{"formula": "Hf2TiNbGe2", "sg": "P-4m2", "xc": "LDA", "D(E) averaged from about 0.2 eV below to about 0.2 eV above EF [states/eV per atom]": 0.579}
{"formula": "FeSi", "sg": "Pm-3m", "xc": "r2SCAN+SOC", "D(E) averaged from about 0.2 eV below to about 0.2 eV above EF [states/eV per atom]": 0.296}
{"formula": "TiBiS2", "sg": "P-6m2", "case": "sheared by +3.6% between the [11-20] and [0001] axes", "xc": "WC", "D(E) averaged from about 0.2 eV below to about 0.2 eV above EF [states/eV per atom]": 0.762, "near-EF spin polarization [%]": -2.28, "highest spin magnetic moment among all atomic sites [Bohr magnetons]": 0.127}
{"formula": "RuS2", "sg": "P42/mnm", "xc": "r²SCAN", "D(E) averaged from about 0.2 eV below to about 0.2 eV above EF [states/eV per atom]": 0.364}
{"formula": "NiCu2", "sg": "P-3m1", "xc": "PBEsol", "D(E) averaged from about 0.2 eV below to about 0.2 eV above EF [states/eV per atom]": 0.590, "average band velocity magnitude at EF [10⁵ m/s]": 4.778}
{"formula": "Hf2GaSb3", "sg": "P-4m2", "xc": "vdW-DF3-opt2", "D(E) averaged from about 0.2 eV below to about 0.2 eV above EF [states/eV per atom]": 0.391}
{"formula": "Fr2WOCl5", "sg": "I4mm", "case": "at 2 GPa", "xc": "HSE06", "D(E) averaged from about 0.2 eV below to about 0.2 eV above EF [states/eV per atom]": 0.419}
{"formula": "Sc3Ru2Cu", "sg": "P4/mmm", "xc": "TPSS", "D(E) averaged from about 0.2 eV below to about 0.2 eV above EF [states/eV per atom]": 0.594}